Calculated properties

We ran PET-MAD-S 1.6 (machine-learned potential) on MoW2TaN4 [Pmm2] (remark: without LO-TO splitting) and found that its highest zone-center phonon is 574 cm-1.
When CrMoV2 [Fm-3m] is calculated with PBEsol, the density of states within about 0.2 eV of the Fermi level is 0.796 states/eV per atom, the mean Fermi velocity is 5.365 10⁵ m/s, the shear modulus (Hill average) is 67.78 GPa, the Young's modulus (Hill average) is 185.7 GPa, the elastic constant C11 is 402.7 GPa and the elastic constant C12 is 156.2 GPa.
We ran PBEsol on ordered Sr0.5Ca0.5Ir2Ge2 [Cmmm] (+1.5% biaxial strain in the (001) plane, other dimensions held) (remark: without LO-TO splitting) and found that its highest zone-center phonon is 253 cm-1.
When Zn5S3Te2 [I-4m2] is calculated with r2SCAN, the electron effective mass is 0.16 m_e.